DFT results

When Rh₂LaBaN₂ in P-4m2 is calculated with r2SCAN, the Ba-5d N(EF) per eV per Ba atom is 0.18, the La-5d N(EF) per eV per La atom is 0.19, the La-4f N(EF) per eV per La atom is 0.044, the Rh-4d N(EF) per eV per Rh atom is 0.49 and the N-2p N(EF) per eV per N atom is 0.24.
When SrBr₂·2H₂O in C2/c is calculated with r2SCAN, the electron density-of-states effective mass is 0.35 m_e, the conduction-band effective DOS at room temperature is 5.2e+18 cm⁻³, the gap to the next-higher conduction band is 1.56 eV, the effective mass of holes is 3.6 m_e, the mh* (DOS) is 9.1 m_e and the VB effective density of states at room temperature is 6.8e+20 cm⁻³.